First-principles data

Y₃Cu₄Ge₄ (yttrium copper germanide) (Immm, #71)
functional: r2SCAN
λ_dip (reflectance): 540 nm
R_min at the reflectivity dip: 44 %